DFT results

AlIn2Ga5As8 [I-4m2]; PBE (remark: doubtful: it includes the strain energy of another functional's geometry); mixing enthalpy with respect to P$\bar{4}$3m InGa$_3$As$_4$ and P$\bar{4}$3m Al$_3$InAs$_4$ 0.807 meV atom⁻¹